At the DFT (LDA) level, the Zr$_{2}$NiGe$_{2}$(010) surface in C2/m (7.9 Å slab) shows a DOS within ~0.2 eV of E$_{F}$ of 0.814 states/eV per atom.
At the r2SCAN+rVV10 level, La3FeGa3Ge2 in P-62m shows a DOS within ~0.2 eV of E$_{F}$ of 0.445 states/eV per atom.
At the HISS level, the (11-20) surface of BaNi3 in R-3m (8.1 Å film) (remark: doubtful: the cells may be in different spin or electronic states, so their differences needn't come from the stated change) shows a DOS within ~0.2 eV of E$_{F}$ of 0.500 states/eV per atom.
According to r2SCAN+rVV10+SOC, the VHfNbC$_{3}$(11$\bar{2}$0) surface in P3m1 (4.7 Å slab) has a DOS within ~0.2 eV of E$_{F}$ of 0.421 states/eV per atom.
According to DFT-r2SCAN, a (110)-oriented film of Zr$_{2}$AsN (thickness ≈ 8 Å, indexed as {100} in the underlying cubic cell) has a DOS within ~0.2 eV of E$_{F}$ of 0.481 states/eV per atom.
According to BEEF-vdW, TaMnPt$_{2}$ in I4/mmm has a DOS within ~0.2 eV of E$_{F}$ of 0.558 states/eV per atom, an avg. Fermi velocity v$_{F}$ of 4.881 10⁵ m/s, a spin polarization P close to the Fermi level of -26.58 % and a largest single-site spin moment (m$_{max}$) of 2.873 μ_B.
At the vdW-DF-cx level, a (10$\bar{1}$0)-oriented film of Mg$_{3}$Sc$_{3}$Pd$_{2}$Au (slab thickness of about 12 Å, indexed in the ordered cell, Mg atoms nearest the surface replaced with Cd) shows a DOS within ~0.2 eV of E$_{F}$ of 0.905 states/eV per atom.
At the WC level, the RhPt$_{3}$(100) surface in I4/mmm (9.7 Å slab) shows a DOS within ~0.2 eV of E$_{F}$ of 1.881 states/eV per atom.
According to DFT-r2SCAN, the Sc$_{5}$SeS$_{5}$(010) surface in P$\bar{1}$ (16.4 Å slab) has a DOS within ~0.2 eV of E$_{F}$ of 0.362 states/eV per atom.
At the DFT-r2SCAN level, the Ti$_{4}$CrGe$_{3}$(101) surface in I4/mcm (8.8 Å slab) shows a DOS within ~0.2 eV of E$_{F}$ of 0.957 states/eV per atom.
According to DFT-PBEsol, the (110) surface of YAu3Ga2 in C2/m (8.5 Å film) has a DOS within ~0.2 eV of E$_{F}$ of 0.464 states/eV per atom.
At the vdW-DF3-opt2 level, the (100) surface of Rb2NaHgF6 in I4/m (6.1 Å film) shows a DOS within ~0.2 eV of E$_{F}$ of 1.135 states/eV per atom.
According to HSEsol, the NbSn$_{2}$(100) surface in I4/mmm (9.1 Å slab) has a DOS within ~0.2 eV of E$_{F}$ of 0.600 states/eV per atom.
According to r2SCAN+SOC, the WIr$_{2}$Al$_{8}$(001) surface in Immm (11.0 Å slab) has a DOS within ~0.2 eV of E$_{F}$ of 0.359 states/eV per atom.
According to DFT-HSE06, the (001) surface of NbPtGe in Pnma (7.5 Å film) has a DOS within ~0.2 eV of E$_{F}$ of 0.387 states/eV per atom.
According to DFT-HSE06, the Fe$_{2}$P(001) surface in Pnma (12.9 Å slab) has a DOS within ~0.2 eV of E$_{F}$ of 0.209 states/eV per atom, a spin polarization P close to the Fermi level of 22.77 % and a largest single-site spin moment (m$_{max}$) of 2.962 μ_B.
At the PBEsol+D3(BJ) level, AuSnBi$_{2}$ in Pmmn shows a DOS within ~0.2 eV of E$_{F}$ of 0.476 states/eV per atom.
At the DFT-r2SCAN level, the Ta$_{4}$MnSi(101) surface in P4/mcc (7.8 Å slab) shows a DOS within ~0.2 eV of E$_{F}$ of 0.835 states/eV per atom.
At the DFT-r2SCAN level, the (100) surface of HfZr2N in Cmc21 (4.8 Å film) shows a DOS within ~0.2 eV of E$_{F}$ of 0.909 states/eV per atom.
According to BEEF-vdW, the Zr$_{3}$Ir$_{2}$NiZnAl$_{2}$(010) surface in Amm2 (18.3 Å slab) has a DOS within ~0.2 eV of E$_{F}$ of 0.696 states/eV per atom.
According to r2SCAN+rVV10, the (001) surface of V3CrMn in Cmcm (8.1 Å film) has a DOS within ~0.2 eV of E$_{F}$ of 0.830 states/eV per atom.
At the DFT (LDA) level, a freestanding sheet of MoVTe$_{4}$ in Cm (N = 3 layers) shows a DOS within ~0.2 eV of E$_{F}$ of 0.498 states/eV per atom.
At the LDA (VWN) level, the (010) surface of VCr in Cmmm (10.4 Å film) shows a DOS within ~0.2 eV of E$_{F}$ of 0.990 states/eV per atom.
At the DFT-HSE06 level, ScCoGe in P$\bar{6}$2m shows a DOS within ~0.2 eV of E$_{F}$ of 0.244 states/eV per atom.
At the DFT-HSE06 level, the Ru$_{5}$Rh(10$\bar{1}$0) surface in R32 (6.7 Å slab) shows a DOS within ~0.2 eV of E$_{F}$ of 0.876 states/eV per atom.
At the DFT-PBEsol level, a (10$\bar{1}$0)-oriented film of La$_{3}$CoAl$_{3}$Si$_{2}$ (slab thickness of about 12 Å, indexed in the ordered cell, La atoms nearest the surface replaced with Y) shows a DOS within ~0.2 eV of E$_{F}$ of 0.544 states/eV per atom.
According to DFT-HSE06, the La$_{2}$PtGa(100) surface in P2$_{1}$/m (11.4 Å slab) has a DOS within ~0.2 eV of E$_{F}$ of 0.704 states/eV per atom.
According to r2SCAN+SOC, the Sc$_{2}$Pt$_{2}$Ga$_{3}$Al(010) surface in Cm (8.4 Å slab) has a DOS within ~0.2 eV of E$_{F}$ of 0.440 states/eV per atom.
According to DFT (LDA), the RhPd(0001) surface in P$\bar{3}$m1 (8.9 Å slab) has a DOS within ~0.2 eV of E$_{F}$ of 1.757 states/eV per atom.
According to r2SCAN+SOC, the IrB$_{3}$(11$\bar{2}$0) surface in P6$_{3}$/mmc (7.3 Å slab) has a DOS within ~0.2 eV of E$_{F}$ of 0.388 states/eV per atom.
According to DFT-r2SCAN, the TaAu(110) surface in P4/mmm (12.2 Å slab) has a DOS within ~0.2 eV of E$_{F}$ of 0.764 states/eV per atom.
At the DFT-HSE06 level, a (0001) film of CrCo3 (about 8 Å thick, with Ir for the outermost Co) (remark: doubtful: the run may have ended in a false, metastable or unconverged electronic or spin state) shows a DOS within ~0.2 eV of E$_{F}$ of 0.373 states/eV per atom, a spin polarization P close to the Fermi level of 36.03 % and a largest single-site spin moment (m$_{max}$) of 3.085 μ_B.